DFT results

r2SCAN with HSE06 band edges predicts that Al substituting for Zn in ZnTi(BO<sub>3</sub>)<sub>2</sub> in No. 14 (in the growth regime where the defect forms most readily) (remark: further charges may be stable) has a formation energy E<sub>f</sub> of the defect with charge 0 for a Fermi level at the top of the valence band of -0.01 eV.

r2SCAN with HSE06 band edges gives interstitial Sr in Ba5SrO6 in C2/m (in the growth that favours it most) (remark: further charges may be stable) a formation energy E<sub>f</sub> of the defect with charge +2 for a Fermi level at the top of the valence band of -2.43 eV and a formation energy E<sub>f</sub> of the defect with charge +1 for a Fermi level at the top of the valence band of 1.04 eV.

r2SCAN with HSE06 band edges gives W substituting for Ta in M-terbium tantalate (in the growth regime where the defect forms most readily) (remark: further charges may be stable) a formation energy E<sub>f</sub> of the defect with charge +1 for a Fermi level at the top of the valence band of -3.59 eV, a formation energy E<sub>f</sub> of the defect with charge 0 for a Fermi level at the top of the valence band of 0.43 eV, a formation energy E<sub>f</sub> of the defect with charge -1 for a Fermi level at the top of the valence band of 5.14 eV and a formation energy E<sub>f</sub> of the defect with charge -2 for a Fermi level at the top of the valence band of 10.67 eV.

r2SCAN with HSE06 band edges predicts that O substituting for N in platinum pernitride in No. 205 (in equilibrium with the competing phases the host would decompose into) has a formation energy E<sub>f</sub> of the defect with charge +1 for a Fermi level at the top of the valence band of -0.12 eV.